Within r2SCAN+rVV10 with HSE06 band edges, cubic strontium zirconate (110) on antifluorite lithium oxide (111) is found to have a band offset VBM(SrZrO3) − VBM(Li2O) of -0.69 eV and a band offset CBM(SrZrO3) − CBM(Li2O) of -2.50 eV.